First-principles data

compound; space group; case; functional; ΔE (RPBE) relative to the lower-lying structure in the trial report [meV per atom]
Mg3In; Fm-3m; compare: structure; RPBE against the same structure; 45
tetragonal calcium nickel nitride; No. 123; compare: structure; RPBE against the same structure; 29